[HSE06-D3(BJ)//r²SCAN+rVV10] (0001)-oriented α-Al2O3 with a hydroxylated surface, 15.3 bridge-bonded OH per nm², reaction O-AlMe(OiPr)* → O-AlMe(OH)* + MeCH=CH2 (alkene elimination; following O-H* + AlMe2(OiPr) → O-AlMe(OiPr)* + CH4; the grafted Al is bonded to one O and one OH of the surface), 1.37 nm² cell (remark: not checked against measurements): overall reaction energy, products separated = 0.94 eV, ΔE(ads. products), pre-desorption reaction energy = 0.48 eV, energy required to desorb the gaseous product = 0.46 eV
[HSE06 ΔSCF on r²SCAN+rVV10 geometries] bare Si(100) in the p(2×2) buckled-dimer reconstruction, surface Si atom (bonded to H and 3 Si; 0.3 Å below the adsorbate-free surface's top heavy atom) beside reacted HCl (split into Cl (on Si) and H (on Si)), coverage 0.85 per nm² (remark: other products may be lower): Si 2p3/2 binding energy (referenced to the vacuum level of the adsorbate-free surface, calibrated to one measured line) = 104.64 eV, ΔBE(Si 2p3/2) vs. the substrate peak = 0.35 eV
[r²SCAN+rVV10] hydrogenated amorphous silicon carbide (a-SiC:H, 42 at.% H, Si40C44H60 cell), reaction Si-C + HF → Si-F + H-C of one molecule with one Si-C bond, at one 1.89 Å bond picked as typical, with the attacked Si bonded to 4 C, and the leaving C to 2 H and 2 Si at angles of 105°, 107° and 115° to the bond, with the molecule beside it, before it reacts (remark: the glass is a bond-switching model): Bader charge on the attacked Si atom = 2.75 e, partial charge (Bader) on the leaving C = -1.39 e, Bader charge of the fluorine from the molecule = -0.80 e, Bader charge of the transferred hydrogen = 0.74 e
[r²SCAN + transition-state theory with r²SCAN vibrations] Al2Y (Fd-3m), interstitial Al (remark: this method missed its lab check on diffusion in compounds): base-10 logarithm of the defect diffusivity in cm²/s at 300 °C = -4.8
[PBEsol + Boltzmann transport with a constant relaxation time] Ca5Cu2Cd (I4/mcm), r2SCAN structure (remark: the same calculation in r2SCAN missed its lab check on Hall coefficients for a constant mean free path; a component's sign depends on the scattering that is assumed): low-field ordinary Hall constant at 295 K for a field applied along the a direction (positive if hole-like) = -3.62 ×10⁻¹⁰ m³/C, ordinary Hall resistivity per unit field ρH/B at 295 K for weak B along c (negative for electron-like conduction) = -2.48 ×10⁻¹⁰ m³/C, direction-averaged ordinary low-field Hall coefficient RH at 295 K (negative for electrons) = -3.25 ×10⁻¹⁰ m³/C
[PBE0-D3(BJ)//ωB97X-D3(BJ)] gas-phase negative ion formation via e⁻ + CrO2Br → CrOBr + O⁻ (remark: not checked against measurements; the double hybrid and the other functionals disagree): thermochemical threshold Eth(0 K) = 2.85 eV
[CCSD(T)//ωB97X-D3(BJ)] the gas-phase dissociative ionization e⁻ + CF3SO3H → SO2(OH) + CF3⁺ + 2 e⁻, parent molecule: trifluoromethanesulfonic acid (remark: not checked against measurements): thermochemical threshold Eth(0 K) = 11.99 eV
[HSE06 on r²SCAN+rVV10 geometries] monolayer NbOI2 in the NbOI2-type structure, at +2% strain along the metal-oxygen chain axis with the other axis held, relaxed from a polar start (remark: not checked against measurements): 2D electric polarization in the plane of the sheet = 169 pC/m, effective charge per metal atom averaged over the polar displacement = 8.6 e
[r²SCAN on HSE06 geometries] baddeleyite-type hafnium oxide, point defect Ta_Hf, charge 0, spin 1/2, about C1 symmetry, nucleus: O with 1 Ta at 2.15 Å and 3 Hf at 2.15 to 2.24 Å, 2.15 Å from the atom with the most spin (remark: in a test radical the isotropic part was over 25% off the all-electron value): a_iso(¹⁷O) = -2.62 MHz, ¹⁷O dipolar hyperfine coupling T (A∥ = a_iso + 2T) = -3.65 MHz
[PBE0-D3(BJ)] gaseous GaMe2(NHEt): d(Ga-C), centre to ligand = 1.954 Å, d(Ga-N), centre to ligand = 1.818 Å, intrinsic atomic orbital charge on the central Ga = 0.91 e, q_Bader(Ga), central atom = 1.41 e
[rev-vdW-DF2//r²SCAN+rVV10] F-covered α-cristobalite SiO2(101), 4.9 F per nm², ligand transfer F* + Hhfac → hfac* + HF, which hands hfac to a top Si atom (originally bonded to 3 O and 1 F), 1.63 nm² cell (remark: r2SCAN+rVV10 missed its lab check on barriers): reaction barrier with respect to the adsorbed reactant = 1.32 eV, transition state energy with respect to the separated reactants = 0.93 eV, reverse barrier from the adsorbed products = 0.06 eV, largest cumulative energy rise from any state to a later one on the reaction and desorption pathway = 1.32 eV
[DFT (r2SCAN)] tantalum nitride (P-6m2), point defect W_Ta: q_Bader(W) = 1.29 e, W site moment, m(W) = 0.0 Bohr magnetons, trace of the relaxation volume tensor = -1.6 Å³, nearest W–N separation = 2.21 Å
[PBE0-D3(BJ) on r²SCAN+rVV10 geometries] borosilicate glass with an atomic ratio B:Si = 4:15 (modeled as Si30B8O72), reaction B-O + HF → B-F + H-O of one molecule with one B-O bond, at one 1.36 Å bond picked as typical, with the attacked B bonded to 3 O, and the leaving O to 1 B and 1 Si at an angle of 145° to the bond (remark: the glass is a bond-switching model): computed gamma-point energy gap of the simulation cell before exposure to the molecule = 8.25 eV, computed supercell band gap at Γ with the unreacted molecule nearby = 8.22 eV
[CCSD(T)//ωB97X-D3(BJ)] the gas-phase dissociative electron attachment e⁻ + SiHClI2 → SiClI2 + H⁻ (remark: not checked against measurements): thermochemical threshold Eth(0 K) = 2.94 eV
[binary-encounter-Bethe (BEB) theory on Hartree-Fock orbitals with an ωB97M-V threshold] gaseous BaMe, name: methylbarium (remark: not checked against measurements; too low, as an outer core shell is left out): peak total electron-impact ionisation cross-section = 11.0 Å², electron energy at the peak of the ionisation cross section = 36 eV
[r²SCAN-D4//ωB97X-D3(BJ)] gas-phase dissociative ionization e⁻ + YHEt2 → YEt2⁺ + H + 2 e⁻ (remark: not checked against measurements): thermochemical threshold Eth(0 K) = 8.12 eV